Calculated properties

Crystal  Symmetry  Case  Theory  Result
AgCuHgGeTe4  I-4  Na substituting for Hg, 1 in 5  vdW-DF2  ΔE_sub -1.3 eV
GaAu₂Mn  Fm3̄m  substitutional cadmium impurity at the gallium site (Cd_Ga), 1 in 8  r²SCAN  lattice parameter along the a axis 6.426 Å; average nearest-neighbor distance at the 8-coordinate dopant site 2.860 Å; atomic volume change ΔΩ/Ω_0 0.908 %